Simulation summary

With r2SCAN, we obtain for AgF4 (space group Fdd2) a density of 4.56 g/cm³, an energy above competing phases of 57 meV/atom and a cohesive energy of 2.16 eV/atom.
Calculations on Ta2Ru5AlB2 (space group P4/mbm) with PBE yield a density of 11.79 g/cm³, a cohesive energy of 7.19 eV/atom and a states at Fermi level of 0.46 per eV per atom.
Calculations on orthorhombic Ba1 F6 O1 Sc2 (space group Cmmm) with r2SCAN yield a density of 4.23 g/cm³ and a cohesive energy of 5.99 eV/atom.
Calculations on orthorhombic Ag1 Sb1 Te1 (space group Pnma) with r2SCAN+rVV10 yield a density of 6.07 g/cm³, an energy above competing phases of 64 meV/atom, a cohesive energy of 2.84 eV/atom and a states at Fermi level of 0.08 per eV per atom.